CrN2Re3 (space group Amm2), compare: mixture by LDA → computed band gap in LDA 0.00 eV